Calculated properties

r2SCAN+rVV10 run on Pr3Au3Sb4 [I-43d] finished: Au-site Vzz = -1.01 ×10²¹ V/m², quadrupole asymmetry parameter for gold = 0.00, Au NQCC (absolute value) = 13.3 MHz, highest zero-field quadrupole resonance frequency of the Au nuclei = 6.65 MHz
r2SCAN+rVV10 run on Cs2Au2Se3 [C2/c] finished: Au-site Vzz = -51.1 ×10²¹ V/m², quadrupole asymmetry parameter for gold = 0.07
r2SCAN meta-GGA run on Y3IrSe2 [Fddd] finished: Ir-site Vzz = -5.01 ×10²¹ V/m², quadrupole asymmetry parameter for iridium = 0.15, Ir NQCC (absolute value) = 98.8 MHz, highest zero-field quadrupole resonance frequency of the Ir nuclei = 49.6 MHz
r2SCAN+rVV10 run on Au3VTe4 [P-43m] finished: Au-site Vzz = -9.65 ×10²¹ V/m², quadrupole asymmetry parameter for gold = 0.00, Au NQCC (absolute value) = 128 MHz, highest zero-field quadrupole resonance frequency of the Au nuclei = 63.8 MHz